DFT results

Calculations on the reaction Hf* + F* + CH3OH(g) → Hf(OCH3)* + HF(g) at a top Hf atom (originally bonded to already come out onto the surface, 6.3 Å from its site, and has 6 F) on fluorinated (-111) facet of m-HfO2 carrying 18.3 F per square nanometre (with surface reconstruction, 1.31 nm² surface cell) with HSE06-D3(BJ)//r²SCAN+rVV10 (remark: not checked against measurements; includes a rearrangement of the surface; the surface has many rebuilt forms, and lower ones may exist; the surface is metastable, as it has a lower form) yield a reaction energy of ligand uptake of 0.07 eV.
With DFT-PBEsol, we obtain for the Al adatom on CuAl(100) (C2/m, Al/Cu termination) (ideal bulk cut, most stable termination, unit cell with β = 125°) (remark: not checked against measurements; this ideal face wouldn't be stable in equilibrium) an effective formation energy with chemical potentials set by the stoichiometric bulk crystal at 300 °C of 0.32 eV.
With r²SCAN+rVV10//rev-vdW-DF2, we obtain for the reaction Ta(cyclo[CCHCHCHCH])(Cp)* → Ta(Cp)* + cyclo[CCHCHCHCH]* on Si-terminated TaSi2(10-12) (remark: this method puts whole depositions too far uphill) a reaction energy relative to isolated adsorbed species, without coadsorbate interactions of -0.45 eV.
Calculations on a C atom (bonded to 3 H and Si; C-Si 1.86 Å; one of 2 alike) of intact adsorbed SiMe3(OEt) on SiO2 (amorphous, dried, strained and exposed Si, free OH: 1.4/nm²) (adsorbed at an areal density of 0.69/nm²) with PBEsol ΔSCF on r²SCAN+rVV10 geometries (remark: not checked against measurements; one small patch, and a learned potential made the glass; the surface is metastable, as it has a lower form) yield a core-level C 1s binding-energy shift (relative to C bonded to 3 H and Si in gaseous SiMe3(OEt)) of 0.74 eV.
Calculations on the gas-phase dissociative ionization e⁻ + EtCHO → CH2CHO⁺ (rearranged) + CH3 + 2 e⁻ (parent molecule: propanal) with r²SCAN-D4//ωB97X-D3(BJ) yield a thermochemical reaction threshold ΔE(0 K) of 12.43 eV.
Calculations on a single Ta adatom at a B step (with a triangular microfacet) of Cu(111) with DFT-PBEsol (remark: the adatom is metastable, as it's lower once it enters or rearranges the surface; functionals disagree on its spin) yield a step attachment energy at the ascending step edge, relative to the terrace (negative if bound to the step) of -1.347 eV.
With r²SCAN+rVV10//rev-vdW-DF2, we obtain for *MoO2Br2 → *MoOBr2 + *O on Mo(110) predosed with hydrogen to 5.3 atoms nm⁻² (A = 1.12 nm²) (remark: the same calculation in rev-vdW-DF2 missed its lab check on clean surfaces' barriers; it may split as it lands; the barrier may be too high, as the path starts above the reactants' lowest state) an activation energy from the adsorbed reactant of 0.71 eV.
With rev-vdW-DF2, we obtain for the surface reaction TaI5(ads) + AlCl3(ads) → AlCl3I(ads) + TaI4(ads) on Al-terminated Al3Ta(110) (remark: this method puts whole depositions too far uphill) a reaction energy relative to isolated adsorbed species, without coadsorbate interactions of -0.38 eV.
Calculations on the reaction NbCp2* → Nb(cyclo[CCHCHCHCH])(Cp)* + H* on Si-terminated NbSi2(10-12) with r²SCAN+rVV10//rev-vdW-DF2 (remark: this method puts whole depositions too far uphill) yield a reaction energy relative to isolated adsorbed species, without coadsorbate interactions of -0.79 eV.
Calculations on the reaction Al* + 3 F* + HNMe2(g) → Al vacancy + AlF2(NMe2)(g) + HF(g) at a top Al atom (originally bonded to 5 F) on five-coordinate site of α-AlF3(01-12) (cell area 1.92 nm²) with r²SCAN+rVV10 (remark: this method missed its lab check on which materials etch) yield an energy change of the overall reaction per etched atom of 6.59 eV.
Calculations on AgAuCd2 (Fm-3m) (r2SCAN structure) with r²SCAN + Boltzmann transport with a constant relaxation time (remark: this method missed its lab check on Hall coefficients for a constant mean free path; the lattice has imaginary phonons at 295 K in one or more functionals) yield a low-field Hall coefficient R0 at T = 295 K of 0.332 ×10⁻¹⁰ m³/C.
With rev-vdW-DF2, we obtain for CH3CH2CHCH2 adsorbed on the Rh (111) facet (remark: this method missed its lab check) an E_ads (negative if bound) of -1.36 eV and an energy of formation from CH4(g) and H2(g) of 2.11 eV.
With DFT-r2SCAN, we obtain for the fluorine–magnesium complex (F_i–Mg_Zn) in InGaZnO4 (P2/m) (net charge -1, row-wise ordering of Ga and Zn atoms) (remark: such values missed their lab check) an O 1s BE shift vs. the defect-free crystal in the initial-state approximation (single atom 2.0 Å from the defect centre, 3rd highest in value of 3 environments at this distance) of -1.10 eV, an O 1s BE shift vs. defect-free bulk in the initial-state approximation (single atom 2.0 Å from the defect centre, 2nd highest in value of 3 environments at this distance) of -1.02 eV, an initial-state O 1s core-level binding-energy shift relative to the perfect crystal (single atom 2.0 Å from the defect center, highest value among 3 inequivalent sites at that distance) of -0.67 eV, an initial-state chemical shift of the oxygen 1s binding energy for one atom 2.7 Å from the centre of the defect, referenced to the perfect lattice of -0.41 eV, an initial-state chemical shift of the oxygen 1s binding energy for one atom 3.0 Å from the centre of the defect, referenced to the perfect lattice of -0.54 eV and an initial-state ΔEB(O 1s), defective minus perfect crystal, for a single atom 3.1 Å from the defect centre (lower signed value of 2 site types there) of -0.92 eV.
Calculations on an O atom (bonded to 4 In at 2.10 to 2.27 Å) in amorphous form of In2O3 (pristine structure from quench run 3) with DFT-r2SCAN (remark: such values missed their lab check; a learned potential made the glass) yield a ¹⁷O quadrupolar coupling constant C_Q of 2.24 MHz and an EFG asymmetry parameter η of 0.79.
Calculations on a single Al adatom on Al(111) with r²SCAN+rVV10 (remark: this method missed its lab check on metal adatoms) yield an Ead, free-atom reference (negative for exothermic adsorption) of -2.866 eV.
With r²SCAN+rVV10, we obtain for a cluster of 6 W atoms on a single layer of 1T-PtSe2 (remark: this method missed its lab check; reactions weren't searched for, so a lower one may exist) an energy of the surface-bond-breaking configuration relative to the lowest-energy intact configuration of -10.30 eV.